Crystal  Symmetry  Functional  Remark  Result
Rb₃PbCl₅  Pnma  r2SCAN shifted to the HSE06 gap + SOC  -  RI at 589 nm (along a) 1.79; real part of the refractive index for E ∥ b at 589 nm 1.83; n_c(589 nm) 1.82
CeScS₃  Cmcm  r²SCAN  -  per-atom electron population of the occupied Ce(5d) states 1.8; per-atom electron population of the occupied Ce(4f) states 1.2; occupied Ce 4f band center relative to the Fermi level -0.39 eV; per-atom electron population of the occupied Sc(3d) states 1.6; per-atom electron population of the occupied S(3p) states 4.7; occupied S 3p band center relative to the Fermi level -3.23 eV
C₃₀H₃₂N₆O₂  P1̄  r2SCAN + SOC  -  valence-band spin-splitting energy 0.00 meV; α (VB spin splitting) 0.00 eV Å; spin splitting Δ_CB 0.00 meV; SOC-induced spin-splitting parameter α (conduction band) 0.00 eV Å
Sc₂NiSn₂  C2/m  r²SCAN  -  atomic volume 20.4 Å^3/atom
K₂Nb₃Br₉  C2/m  r2SCAN + SOC  -  r2SCAN gap with SOC 1.10 eV
Ti₂NbC₃  Pnma  r²SCAN  -  average volume of titanium atoms by Bader partitioning 7.9 Å^3; average volume of niobium atoms by Bader partitioning 10.5 Å^3; average volume of carbon atoms by Bader partitioning 12.3 Å^3
C₉H₉BrN₂O₄  P1̄  r2SCAN+rVV10  -  mean Bader effective charge Q_B of C 0.55 e; mean Bader effective charge Q_B of H 0.32 e; mean Bader effective charge Q_B of O -1.25 e; mean Bader effective charge Q_B of N -1.35 e; mean Bader effective charge Q_B of Br -0.05 e
ordered Hg₀.₅Cd₀.₅Se  Cm  r2SCAN+rVV10  -  C11 75.4 GPa; C12 41.5 GPa; C13 45.0 GPa; C22 71.4 GPa; C23 45.7 GPa; C33 68.8 GPa
Fr₂KGa₉  I4̄m2  r²SCAN  -  effective mass of electrons 0.19 m_0
NiPt3  C2/m  r²SCAN  -  magnetic moment per atom 0.46 Bohr magnetons per atom
WCr₃  P4/mmm  r²SCAN  -  shortest Cr–Cr bond length 2.59 Å; d_NN(W–Cr) 2.59 Å
TmMn₄Al₈  I4/mmm  r²SCAN  -  compression modulus 98 GPa
Cs₂Ba(O₂)₂  I4̄2d  r²SCAN  -  C11 48.5 GPa; C12 17.4 GPa; C13 21.8 GPa; C33 50.9 GPa; C44 14.3 GPa; C66 9.9 GPa
Rb2TbErTe4  P2/m  r2SCAN+rVV10  -  electron effective mass m_e* along the b direction 0.42 m_0; m_e* at 3° from a 0.44 m_0; effective electron mass at 3° to the ab-plane normal 0.73 m_0
C₁₀H₈Br₂Fe  P2₁  r2SCAN+rVV10  -  E_form 0.06 eV atom⁻¹
Mn₂Pd₈S  P4/mmm  r²SCAN  metallic, and in good metals electrons carry most of the heat  bulk-to-shear modulus ratio 3.21; speed of sound (longitudinal) 4.75 km/s; transverse sound velocity 2.23 km/s; average sound velocity 2.51 km/s; T_Debye 303 K; κ_L,min 0.84 W/m-K
SrPt₈P₂  C2/m  r²SCAN  -  reflectance at a wavelength of 450 nm 52 %; reflectance at a wavelength of 550 nm 55 %; reflectance at a wavelength of 633 nm 59 %; reflectance at a wavelength of 650 nm 59 %
Na₃Sr₂EuBiAs₂  Amm2  r2SCAN+rVV10  -  electron m* (∥ a) 0.090 m_0; effective electron mass in the c direction 0.32 m_0; electron effective mass m_e* along the b direction 0.46 m_0
Ba₂Mg₂Zn₃  C2/m  r²SCAN  -  density of states at the Fermi level 0.63 per eV per atom
ScHf₂Zr₄Ti  P4/mmm  r²SCAN  -  ρλ along the worst axis 11.1 ×10⁻¹⁶ Ω m²
TaFe₄Rh  F4̄3m  r²SCAN  -  DOS at the Fermi level (SOC included) 1.07 per eV per atom; cohesive energy with SOC 5.31 eV atom⁻¹
Ba3AcSb3  Cc  r2SCAN+rVV10  -  mean Bader effective charge Q_B of Ba 1.26 e; mean Bader effective charge Q_B of Ac 1.71 e; mean Bader effective charge Q_B of Sb -1.82 e
Ca₂PdF₆  Cmce  r²SCAN  -  calculated lowest direct bandgap 1.86 eV
UPu₂N₄  Pbam  r²SCAN  -  DOS at the Fermi level (SOC included) 0.93 per eV per atom
Ca₃Te₂S  P3̄m1  r2SCAN+rVV10  -  pressure derivative of the band gap -66.2 meV/GPa; calculated derivative of the band gap with respect to ln V 3.13 eV; calculated logarithmic volume derivative of the minimum direct bandgap 1.83 eV; modulus of hydrostatic compression 47.3 GPa
IrPd₂Pt  P4mm  r²SCAN  -  unscreened Drude ħω_p 6.02 eV; minimum unscreened plasma energy over polarizations 5.57 eV; localized surface plasmon resonance quality factor −ε_1/ε_2 at 633 nm 1.0; opaque-surface solar absorptance α_sol 20 %; luminous transmittance of a 10 nm thick film 15 %; hyperbolic bandwidth 0.00 eV
Ca₅Pd₆Ge₆  Im3̄m  r²SCAN  -  C_abs/V of a small sphere in water (400–700 nm) 18 μm²/μm³; C_abs/V of a small sphere in water (700–1350 nm) 10 μm²/μm³
Ba2Mg3InGe4  P-4m2  r²SCAN  -  average volume of barium atoms by Bader partitioning 28.1 Å^3; average volume of magnesium atoms by Bader partitioning 7.4 Å^3; average volume of indium atoms by Bader partitioning 26.2 Å^3; average volume of germanium atoms by Bader partitioning 36.8 Å^3
V₂MnSi  Ama2  r²SCAN  -  manganese site moment 1.53 Bohr magnetons
K₂Ta₃Cl₉  C2/m  r2SCAN+rVV10  -  pressure derivative of the band gap -40.5 meV/GPa; calculated derivative of the band gap with respect to ln V 0.79 eV; calculated logarithmic volume derivative of the minimum direct bandgap 0.49 eV; modulus of hydrostatic compression 19.5 GPa
YbNiO₃  P2₁/c  r2SCAN+U  -  size of the spin moment per ytterbium atom with spin-orbit interaction included 0.86 Bohr magnetons; total spin moment (SOC included) 0.09 μB per formula unit
Sr4Ge2Bi5  P2/m  r2SCAN+rVV10  -  wavelength of the reflectance dip 720 nm; reflectivity at the dip wavelength 47 %